Calculated properties

epsilon-GaTe; r²SCAN+rVV10 and r²SCAN; mean longitudinal polar phonon: 24 meV
rhombohedral NaS2Y in R-3m; DFT-r2SCAN; mean longitudinal polar phonon: 40 meV
orthorhombic AsLaS3 in Pna21; DFT-r2SCAN; mean longitudinal polar phonon: 31 meV
gamma-B; DFT-r2SCAN; mean longitudinal polar phonon: 52 meV
rhombohedral HfS8Zr3 in R-3m; r²SCAN+rVV10 and r²SCAN; mean longitudinal polar phonon: 38 meV
orthorhombic In2O5Sn in Cmcm; DFT-r2SCAN; mean longitudinal polar phonon: 64 meV
tetragonal Li8N2Te in I41md; DFT-r2SCAN; mean longitudinal polar phonon: 47 meV
orthorhombic P6Sn2Sr5 in Pbam; r²SCAN+rVV10 and r²SCAN; mean longitudinal polar phonon: 31 meV